Simulation summary

Compound	Space group	Method	Bulk modulus B [GPa]	expt.
fluorite-type SrCl$_2$	Fm-3m	rev-vdW-DF2	38	bulk modulus = 33.5 GPa (fluorite, single crystal, 300 K, adiabatic, Hill average from single-crystal elastic constants, ultrasonic pulse)
BaV$_2$O$_6$·H$_2$O	P2$_1$2$_1$2$_1$	r2SCAN+D4	35	-